DFT results

## Ga at the Si site near the Si3N4-on-Al0.25Ga0.75N polar-face interfaces, 1.9 Å into the amorphous Si3N4 from interface 1, the metal face, (0001), of Al0.25Ga0.75N against Si3N4, at a site bonded to 4 N
TASK results
remark: one site in one model; shallow levels aren't counted; includes a wider rearrangement of the stack; the defect moves or rebonds away from this site
stable charge state at the VBM of Al0.25Ga0.75N: 1 e
stable charge q at the Al0.25Ga0.75N conduction-band edge Fermi level position: -1 e

## interfacial N dangling bond backed by two Ga and one Al, with F added, in SiO2 on the polar faces of Al0.25Ga0.75N, 1.1 Å into the Al0.25Ga0.75N from interface 2, the N face, (000-1), of Al0.25Ga0.75N against SiO2
r2SCAN results
remark: one site in one model; shallow levels aren't counted; a lower structure may be missing; the passivant doesn't stay bonded at the defect; the defect moves or rebonds away from this site
stable charge state at the VBM of Al0.25Ga0.75N: 0.00 e
stable charge q at the Al0.25Ga0.75N conduction-band edge Fermi level position: -2 e